Computed values

At the revTPSS level, monoclinic ZnCdW2Se8 [P2] (remark: doubtful: it includes the strain energy of another functional's geometry) shows a formation energy per atom of -0.14 eV per atom. At the PET-OMat-S+D3(BJ) (machine-learned potential) level, InGaSe3 [C2/m] shows a formation energy per atom of -0.47 eV per atom. According to PBEsol, Fe5Pt2Pd2Ni [P4mm] has a formation energy per atom of -0.09 eV per atom. At the PET-OMat-S (machine-learned potential) level, monoclinic BaPdIn [C2/m] shows a formation energy per atom of -0.61 eV per atom. According to HSE06, orthorhombic KAg3ZrSe2S2 [Cmm2] has a formation energy per atom of -0.92 eV per atom. At the LDA level, tetragonal ZrFe4Ge2 [P42/mnm] (remark: doubtful: it includes the strain energy of another functional's geometry) shows a formation energy per atom of -0.33 eV per atom. According to SCAN, monoclinic ordered PbSe0.75Te0.25 [P21/m] (remark: doubtful: it includes the strain energy of another functional's geometry) has a formation energy per atom of -0.55 eV per atom. At the SCAN level, orthorhombic Rh5In6 [Immm] (remark: doubtful: it includes the strain energy of another functional's geometry) shows a formation energy per atom of -0.46 eV per atom. At the PBEsol level, tetragonal CaMgGa2Al [I-4m2] shows a formation energy per atom of -0.37 eV per atom. According to LDA, cubic KTlLiRhF6 [F-43m] has a formation energy per atom of -2.35 eV per atom. At the HSE06 level, hexagonal Ca5ZnPb3 [P63/mcm] (remark: doubtful: it includes the strain energy of another functional's geometry) shows a formation energy per atom of -0.52 eV per atom. At the r²SCAN level, tetragonal Ca3W2N6 [I4/mmm] shows a formation energy per atom of -1.10 eV per atom. At the vdW-DF2 level, La8AgGa2 [C2/m] (remark: doubtful: it includes the strain energy of another functional's geometry) shows a formation energy per atom of -0.18 eV per atom. At the vdW-DF3-opt1 level, orthorhombic Ir6Rh6TiAl3 [Fmm2] (remark: doubtful: it includes the strain energy of another functional's geometry) shows a formation energy per atom of -0.48 eV per atom. At the HSE06 level, tetragonal RbSn2Br5 [I4/mcm] shows a formation energy per atom of -1.15 eV per atom. According to BEEF-vdW, monoclinic Zr4Ta2SiC4 [C2/m] has a formation energy per atom of -0.59 eV per atom.